## KTiS2 (R-3m)
r2SCAN meta-GGA results
lattice parameter a: 3.602 Å
c: 21.92 Å
D_calc: 3.056 g/cm3
mean nearest-neighbour distance: 2.644 Å
mean Ti–neighbor distance (6 nearest neighbors): 2.501 Å